DFT results

- Si dangling bond (backed by two Si and one O) with added Cl near the interface of SiO2 on Si0.75Ge0.25(001) strained to Si, in the Si₀.₇₅Ge₀.₂₅, 0.8 Å away from interface 2: HSE06 (remark: one site in one model; the site was built around H, so may be tight; a lower structure may be missing; not checked against measurements) binding energy of Cl relative to a free Cl atom (positive if bound), charge state 0 before and after binding 2.68 eV, binding energy (BE) relative to gas-phase atomic Cl (EF − E_VBM = 0 in Si₀.₇₅Ge₀.₂₅, positive means bound) 2.37 eV, binding energy relative to an isolated Cl atom with the Fermi level at midgap of Si₀.₇₅Ge₀.₂₅ (positive = bound) 2.68 eV, energy cost of removing the bound Cl as a free atom with EF at the conduction band edge of Si₀.₇₅Ge₀.₂₅ 2.68 eV